First-principles data

| crystal | system | theory | remark | ¹⁷⁷Hf A-tensor eigenvalue of smallest magnitude [MHz] | ¹⁷⁷Hf HFC principal value A_ii (second largest in magnitude) [MHz] | largest-magnitude principal value of the ¹⁷⁷Hf hyperfine tensor [MHz] |
|---|---|---|---|---|---|---|
| m-hafnium dioxide | Lu_Hf–W_Hf pair, charge -1, spin 1, about C1 symmetry, nucleus: Hf with 7 O at 2.05 to 2.25 Å, 3.41 Å from the atom with the most spin | HSE06 hybrid DFT | hardly checked against measurements for such a metal; the isotropic part lacks core polarization | 7.34 | 7.82 | 8.28 |